DFT-PBEsol run on LiY2RuO6 (C2/m, No. 12) finished: mean distance between the yttrium site and the 5 closest atoms = 2.266 Å